1. Ta3NpNa4N8 (R-3m): r2SCAN states at the Fermi level 0.17 per eV per atom
2. Cr2V4C3S3 (C2/c): r2SCAN nearest neighbours (Cr–C) 2.08 Å, nearest neighbours (V–C) 2.08 Å, nearest neighbours (Cr–S) 2.44 Å
3. Tl2CuBr4 (P4/mmm): r2SCAN+rVV10 shifted to the HSE06 gap refractive index at long wavelengths 2.17, electronic permittivity 4.69, refractive index at 589 nm 1.59, birefringence at long wavelengths 0.271, birefringence at 589 nm 0.642, onset of direct absorption at 1 per μm 1.84 eV
4. LaMg9Pd3 (C2/m): r2SCAN volume 20 Å³/atom